Simulation summary

r2SCAN+rVV10 gives polar o-ZrO<sub>2</sub> with 6.25% of the cations replaced by Er and 1.56% of the O sites left vacant as compensation (ε<sub>xx</sub> = ε<sub>yy</sub> = +2% referred to the polar phase's (001) plane, this phase's own lowest-energy orientation, one SQS realization, Zr<sub>30</sub>Er<sub>2</sub>O<sub>63</sub>) an effective number of nearest neighbors of Er of 6.3, a mean bond length at Er sites of 2.264 Å, an effective number of nearest neighbors of Zr of 6.5, a mean bond length at Zr sites of 2.150 Å, an effective number of nearest neighbors of O of 3.3 and a mean bond length at O sites of 2.155 Å.